Computed values

Q: What does PBEsol+DMFT give for Fe1 S1 Se1 in #14?
A: The largest lasting moment of a d shell in the paramagnet is 0.017 μB and the largest instantaneous moment of a d shell is 1.460 μB.

Task: estimate the DFT-HSE06 result for the (110) facet of Ag1 Au2 In1 Mg2 Y3 in #38 (film thickness 3.8 Å).
Answer: density of states within about 0.2 eV of the Fermi level 0.735 states/eV per atom

Q: What does DFT-HSE06 give for a neutral Se-on-Au antisite (6-fold site) in ScAuOSe in P21 (32-atom cell) (remark: doubtful: the cell, or its vacuum, may be too small for this result)?
A: The calculated gap between filled and empty levels is 0.000 eV, the net spin moment of the cell is 0.000 μB and the largest spin moment on one atom is 0.000 μB.

Task: estimate the DFT-r2SCAN result for Se substituting for S (site 3 of 4) in HgZn3S4 in Pm (1 in 16).
Answer: substitution energy 0.2 eV

Task: estimate the DFT-PBEsol result for P3 S1 Sc4 in #65.
Answer: volume 18 Å³ per atom

Q: What does DFT-PBEsol give for the (001) facet of Fe1 Mn2 in #15 (film thickness 3.9 Å)?
A: The work function is 5.2 eV.

Task: estimate the DFT-r2SCAN result for a (001) slab of Al2 La1 Rh1 (thickness ≈ 11 Å, indices referred to the ordered cell, In substituted for the outermost Al).
Answer: density of states within about 0.2 eV of the Fermi level 0.672 states/eV per atom

Task: estimate the r2SCAN+rVV10 result for a neutral H$_{i}$ center in Cs2 Li1 O4 P1 in #36 (32-site supercell).
Answer: net spin moment of the cell 1 μB

Task: estimate the DFT-r2SCAN result for a neutral Au vacancy (site 3 of 3) in Ba3Au4 in R-3 (28-atom cell).
Answer: density of states within about 0.4 eV of the Fermi level 0.580 states/eV per atom

Task: estimate the DFT-PBEsol result for the (101) facet of At6 Rb2 Te1 in #87 (film thickness 6.7 Å).
Answer: electron affinity 4.2 eV

Q: What does DFT (LDA) give for a neutral Se$_{i}$ center in Se1 Te1 Tl1 Y1 in #187 (32-atom cell, μ$_i$ = μ$_i$(pure element)) (remark: doubtful: it includes the strain energy of another functional's geometry)?
A: The defect formation energy is -0.3 eV.

Task: estimate the DFT-r2SCAN result for a Ga$_{In}$ center (site 1 of 3) in In6 Pd1 in #123 (site fraction 1/24).
Answer: substitution energy 0.2 eV